formula & space group & case & theory & remark & result \\
\hline
FO$_{3}$SbSe & P2$_{1}$/m & - & r2SCAN and r2SCAN+rVV10 & has imaginary modes & electronic dielectric constant 3.65; RI 1.91; birefringence magnitude 0.341; below-gap reflectance 0.098; electronic contribution to the polarizability 10.9 Å³ per formula unit; highest infrared-active longitudinal optical mode frequency 860 1/cm \\
AgLa$_{2}$O$_{6}$Pt & C2/m & - & r2SCAN and HSE06 & - & highest infrared-active longitudinal optical mode frequency 642 1/cm \\
Nb$_{3}$S$_{4}$ & P6$_{3}$/m & - & r2SCAN meta-GGA & - & (1/ρ)(dρ/dT) at 300 K 0.37 % per K; ρ(77 K) 57 μΩ·cm; 8 nm wire resistivity at 300 K along the best of three axes 180 μΩ·cm; 300 K current-weighted mean free path of conduction electrons 1.3 nm; Drude relaxation time at 300 K 4.4 fs; electron thermal conductivity k$_{e}$ at 300 K (WF law) 1.9 W/m·K \\
GaLaSe$_{2}$ & Pm & at 600 K & r2SCAN+rVV10 & - & frequency at which the normalised accumulated lattice thermal conductivity reaches 50% 50 1/cm; frequency at which the normalised accumulated lattice thermal conductivity reaches 90% 112 1/cm \\
LaO$_{6}$PdSb & P312 & at 600 K & r2SCAN meta-GGA & - & third-order force as a percentage of the second-order force for classical thermal displacements 20; 4ph percentage of the scattering rate of heat-carrying modes 8; percentage contribution of tunneling to thermal conductivity 7 \\
Ag$_{2}$PdS & Cmcm & - & r2SCAN + SOC & The undoped crystal's own electrons and holes change the coefficient by 10 μV/K or more up to 10²¹ per cm³ at 300 K, up to 10²¹ at 600 K and up to 10²¹ at 900 K, and the second set's often at heavier doping and lower temperature too. Those values, of which some even have their sign reversed, hang on the overlap, and on giving electrons and holes the same relaxation time. r2SCAN can close a real gap. HSE06 gives these bands no gap & intrinsic σ/τ along the a axis at 300 K 27 ×10¹⁸ per Ω m s; intrinsic σ/τ along the a axis at 600 K 26 ×10¹⁸ per Ω m s; intrinsic σ/τ along the a axis at 900 K 25 ×10¹⁸ per Ω m s; conductivity-to-relaxation-time ratio (undoped, b direction, 300 K) 60 ×10¹⁸ per Ω m s; conductivity-to-relaxation-time ratio (undoped, b direction, 600 K) 61 ×10¹⁸ per Ω m s; conductivity-to-relaxation-time ratio (undoped, b direction, 900 K) 64 ×10¹⁸ per Ω m s \\
BaO$_{6}$Sb$_{2}$ & P$\bar{3}$1m & - & r2SCAN meta-GGA & - & electronic dielectric constant 3.24; ionic permittivity 6.08; RI 1.80; birefringence magnitude 0.132; below-gap reflectance 0.081; electronic contribution to the polarizability 14.5 Å³ per formula unit \\
chalcopyrite Ga$_{0.5}$Al$_{0.5}$As & I$\bar{4}$2d & - & r2SCAN meta-GGA & - & Ga phonon band center 174 1/cm; Al phonon band center 305 1/cm; As phonon band center 182 1/cm \\
B$_{2}$GeMgO$_{6}$ & R$\bar{3}$ & at 600 K & r2SCAN meta-GGA & - & a-axis κ$_{ph}$ within one 100 nm crystallite 8.5 W/m·K; lattice contribution to the thermal conductivity along b within one grain of size 100 nm 8.5 W/m·K; lattice thermal conductivity κ$_{L}$ of an individual 100 nm crystallite along the c axis 4.5 W/m·K \\
rock-salt YBi & Fm-3m & - & PBEsol + SOC & - & (1/ρ)(dρ/dT) at 300 K 0.35 % per K; ρ(77 K) 4.5 μΩ·cm; 300 K current-weighted mean free path of conduction electrons 20 nm; Drude relaxation time at 300 K 28 fs; electron thermal conductivity k$_{e}$ at 300 K (WF law) 30 W/m·K; plasma frequency 2.7 eV \\
RbAuI3 & C2/m & - & r2SCAN and r2SCAN+rVV10 & - & ε(0) 14 \\
CrO$_{6}$Sc$_{3}$ & R$\bar{3}$ & - & r2SCAN+U & - & Sc phonon band center 294 1/cm; Cr phonon band center 324 1/cm; O phonon band center 449 1/cm \\
HfLa$_{2}$N$_{2}$Se$_{2}$ & I4/mmm & - & r2SCAN + SOC & The undoped crystal's own electrons and holes change the coefficient by 10 μV/K or more up to 10¹⁸ per cm³ at 900 K, and the second set's often at heavier doping and lower temperature too. Those values hang on the gap, and on giving electrons and holes the same relaxation time. r2SCAN usually makes a gap too narrow. HSE06 gives these bands a gap of 1.59 eV & intrinsic conductivity per unit relaxation time (σ/τ) at T = 600 K 0.00024 ×10¹⁸ per Ω m s; intrinsic conductivity per unit relaxation time (σ/τ) at T = 900 K 0.012 ×10¹⁸ per Ω m s \\
ordered ZnSe$_{0.2}$S$_{0.8}$ & I$\bar{4}$m2 & - & r2SCAN meta-GGA & signs depend on the cell's orientation & electro-optic coefficient r$_{13}$ 1.91 pm/V; electro-optic coefficient r$_{51}$ 1.91 pm/V \\
La3CoO6 & Cmc21 & at 600 K & r2SCAN+U & - & κ$_{ph}$ 1.6 W/m·K; monoisotopic lattice thermal conductivity 1.6 W/m·K; lattice thermal conductivity at a grain size of 100 nm 1.4 W/m·K; phonon thermal diffusivity D$_{ph}$ 0.65 mm²/s; constant-volume heat capacity 2.50 MJ/(m³ K); heat-capacity-weighted anharmonic linewidth (% of frequency) 6.2 \\
Ba2Sb2O2Se3 & C2/m & holes & r2SCAN + SOC & The undoped crystal's own electrons and holes change the coefficient by 10 μV/K or more up to 10¹⁸ per cm³ at 900 K, and the second set's often at heavier doping and lower temperature too. Those values hang on the gap, and on giving electrons and holes the same relaxation time. r2SCAN usually makes a gap too narrow. HSE06 gives these bands a gap of 1.39 eV & thermopower S with 1e+18 carriers/cm³ at 900 K 622 uV/K; thermopower S with 1e+19 carriers/cm³ at 900 K 457 uV/K; thermopower S with 1e+20 carriers/cm³ at 900 K 266 uV/K; thermopower S with 1e+21 carriers/cm³ at 900 K 99 uV/K \\
Al$_{3}$AsTe$_{3}$ & Cm & - & r2SCAN+rVV10 & - & Al phonon band center 283 1/cm; As phonon band center 167 1/cm; Te phonon band center 103 1/cm \\
CuO$_{8}$S$_{2}$Sr & P$\bar{1}$ & - & r2SCAN meta-GGA & - & mean force-constant self-term for Sr 66 N/m; mean force-constant self-term for Cu 176 N/m; mean force-constant self-term for S 1216 N/m; mean force-constant self-term for O 360 N/m \\
InGaO2 & R-3m & holes & HSE06 + SOC & - & thermopower S with 1e+18 carriers/cm³ at 300 K 151 uV/K; thermopower S with 1e+19 carriers/cm³ at 300 K 140 uV/K; thermopower S with 1e+20 carriers/cm³ at 300 K 33 uV/K \\
monoclinic CoGe & - & at 600 K & r2SCAN meta-GGA & metallic, and in good metals electrons carry most of the heat; by r2SCAN, their part is 49 W/(m K) at 300 K; the lattice part leaves out scattering by electrons, so may be too high & a-axis κ$_{ph}$ within one 100 nm crystallite 1.6 W/m·K; lattice contribution to the thermal conductivity along b within one grain of size 100 nm 2.5 W/m·K; lattice thermal conductivity κ$_{L}$ of an individual 100 nm crystallite along the c axis 2.2 W/m·K \\
CN$_{2}$Pb & Pnma & - & r2SCAN+rVV10 & - & Pb phonon band center 74 1/cm; C phonon band center 830 1/cm; N phonon band center 526 1/cm \\
Bi$_{3}$CuS$_{6}$Sr & Pmc2$_{1}$ & - & r2SCAN meta-GGA & - & phonon contribution to the Helmholtz free energy (T = 50 K) 27 meV per atom; phonon contribution to the Helmholtz free energy (T = 100 K) 22 meV per atom; phonon contribution to the Helmholtz free energy (T = 200 K) -2 meV per atom; phonon contribution to the Helmholtz free energy (T = 298 K) -36 meV per atom; phonon contribution to the Helmholtz free energy (T = 600 K) -184 meV per atom; phonon contribution to the Helmholtz free energy (T = 1000 K) -439 meV per atom \\
BaN$_{2}$SrZn & I4mm & - & r2SCAN meta-GGA & - & conduction-band Fröhlich electron–phonon coupling constant 2.37; E$_{b}$ (electron polaron) 92 meV; polaron mass for electrons 1.2 m_0; Frohlich coupling strength for holes 2.36; polaron binding energy E$_{p}$ (holes) 93 meV; polaron effective mass m$_{p}$* (holes) 1.7 m_0 \\
As$_{3}$Ga$_{5}$S$_{3}$ & Pmm2 & at 300 K & r2SCAN meta-GGA & - & κ$_{ph}$ 14 W/m·K; monoisotopic lattice thermal conductivity 14 W/m·K; lattice thermal conductivity at a grain size of 100 nm 6.1 W/m·K; phonon thermal diffusivity D$_{ph}$ 8.2 mm²/s; constant-volume heat capacity 1.66 MJ/(m³ K); heat-capacity-weighted anharmonic linewidth (% of frequency) 0.84 \\